DFT results

Compound, Symmetry, System, Method, Calculated bandgap [eV]
CaAgBi (10-10), "P63mc, #186", 4.2 Å thick film, HSE06, 0.91